formula	symmetry	case	functional	formation energy calculated with the BEEF-vdW functional [eV atom⁻¹]	BEEF-vdW ensemble standard deviation of the formation energy [eV atom⁻¹]	ensemble uncertainty of the reaction energy for formation from the competing phases [meV atom⁻¹]	fraction of ensemble samples in which its formation from the competing phases is energetically favourable [%]
trigonal AlGa₂Pt₂	P3̄m1	compare: mixture	BEEF-vdW	-0.669	0.107	30	7
trigonal Nb₃C₂HS	P3̄m1	compare: mixture	BEEF-vdW	-0.573	0.141	16	0.00
PrNiBi	F-43m	compare: mixture	BEEF-vdW	-0.621	0.133	62	55
rhombohedral Mg₄₅Nd₁₂Sc	R3m	compare: mixture	BEEF-vdW	-0.073	0.027	15	2
Ru7PtB16	Imm2	compare: mixture	BEEF-vdW	-0.190	0.085	13	0.00
W2ReSi6	Fmmm	compare: mixture	BEEF-vdW	-0.288	0.270	29	8
W4CoIr3	Pmm2	compare: mixture	BEEF-vdW	-0.179	0.053	16	1